Calculated properties

ordered Ta0.5Nb0.5Mo (P2/m); rSCAN; DOS near E_F (about ±0.2 eV): 0.623 states/eV per atom; mean Fermi velocity ⟨v_F⟩: 6.373 10⁵ m/s
CuInBi (I4mm); PBE; DOS near E_F (about ±0.2 eV): 0.419 states/eV per atom
VGeSi (Fdd2), under uniaxial strain of +1.5% in the [100] direction; SCAN; DOS near E_F (about ±0.2 eV): 0.579 states/eV per atom
WMo (Cmme), +1.6% biaxial strain in the (001) plane; LDA; DOS near E_F (about ±0.2 eV): 0.554 states/eV per atom; total energy per atom referenced to zero strain: 11.97 meV/atom; half-trace of the in-plane stress tensor (compression negative): 7.474 GPa
α-SnO (P4/nmm), -3% biaxial strain in the (001) plane; PBEsol+D3(BJ); DOS near E_F (about ±0.2 eV): 0.078 states/eV per atom
epsilon1-Cu3Ge; PBEsol; DOS near E_F (about ±0.2 eV): 0.276 states/eV per atom
diamond-cubic Sn; PBE (remark: doubtful); DOS near E_F (about ±0.2 eV): 0.071 states/eV per atom
AuSn2 (Fm-3m); rev-vdW-DF2; DOS near E_F (about ±0.2 eV): 0.582 states/eV per atom; mean Fermi velocity ⟨v_F⟩: 9.138 10⁵ m/s
ordered Ta0.5Nb0.5STe (P3m1); rev-vdW-DF2; DOS near E_F (about ±0.2 eV): 1.070 states/eV per atom
CuInO3 (R3m), -2.4% uniaxial strain along [0001]; PBE; DOS near E_F (about ±0.2 eV): 0.333 states/eV per atom
W2IrCo5 (Amm2); PBE; DOS near E_F (about ±0.2 eV): 0.723 states/eV per atom; spin polarisation of the electronic states near the Fermi level: -2.45 %; maximum local spin moment: 0.556 μB
NbO2 (I4_1/amd); PBE; DOS near E_F (about ±0.2 eV): 0.264 states/eV per atom
HfZrNiP (Pm); LDA; DOS near E_F (about ±0.2 eV): 0.659 states/eV per atom
NiAs-type MoN, +2.25% isotropic strain within the (0001) plane; RPBE; DOS near E_F (about ±0.2 eV): 0.479 states/eV per atom; mean Fermi velocity ⟨v_F⟩: 6.767 10⁵ m/s
Cd2AsI (P3m1), fixed Hg2AsI cell; PBEsol; DOS near E_F (about ±0.2 eV): 0.183 states/eV per atom; mean Fermi velocity ⟨v_F⟩: 4.868 10⁵ m/s
AlCNi3 (Pm-3m); PBEsol; DOS near E_F (about ±0.2 eV): 0.426 states/eV per atom
PtNi3Si4 (Pm), +1.5% biaxial strain in the (001) plane; AM05; DOS near E_F (about ±0.2 eV): 0.267 states/eV per atom
FeSe (P4/nmm); r²SCAN (remark: doubtful); DOS near E_F (about ±0.2 eV): 0.721 states/eV per atom; mean Fermi velocity ⟨v_F⟩: 2.482 10⁵ m/s
ordered Hf0.5Ti0.5N (Pmmn), -0.75% isotropic strain within the (001) plane; r²SCAN; DOS near E_F (about ±0.2 eV): 0.353 states/eV per atom
ordered Ta0.5Nb0.5P (P-6m2), +0.75% isotropic strain within the (0001) plane; PBEsol+SOC (remark: doubtful); DOS near E_F (about ±0.2 eV): 0.189 states/eV per atom
ZrTi2N3 (Immm), under uniaxial strain of -3% in the [010] direction; optB88-vdW; DOS near E_F (about ±0.2 eV): 0.414 states/eV per atom; total energy per atom referenced to zero strain: 15.74 meV/atom; uniaxial stress (tension positive): -16.38 GPa
Au (Im-3m); LDA (VWN); DOS near E_F (about ±0.2 eV): 0.295 states/eV per atom; mean Fermi velocity ⟨v_F⟩: 13.65 10⁵ m/s
TaW2 (Fmmm); LAK; DOS near E_F (about ±0.2 eV): 0.455 states/eV per atom; mean Fermi velocity ⟨v_F⟩: 7.162 10⁵ m/s
B1 ZnTe; PBEsol; DOS near E_F (about ±0.2 eV): 0.488 states/eV per atom; mean Fermi velocity ⟨v_F⟩: 6.764 10⁵ m/s